DFT results

Q: What does optB88-vdW give for a (100) slab of Ag2 Cu1 In1 Se4 (I$\bar{4}$2m, no. 121) (t$_{film}$ = 7.1 Å)?
A: The density of states within about 0.2 eV of the Fermi energy is 0.377 states/eV per atom.